Computed values

AgAu4In5 (Pm) / DFT (LDA) (remark: doubtful: the cell and its end members may not have kept one structure) / energy of mixing from AgIn and AuIn in the Pm structure -17.65 meV/atom